First-principles data

Within HSE06 hybrid DFT, Li8CeSe6 (R-3) is found to have a theoretical band-gap energy of 2.06 eV.
Within HSE06 hybrid DFT, triclinic C2H4CdN8O2 (P-1, triclinic) is found to have a theoretical band-gap energy of 4.85 eV.
Within HSE06 hybrid DFT, monoclinic Li4GeSiO6 (C2, monoclinic) is found to have a theoretical band-gap energy of 7.21 eV.
Within r2SCAN meta-GGA, cubic RhMn2Si (F-43m, cubic) is found to have a theoretical band-gap energy of 0.00 eV.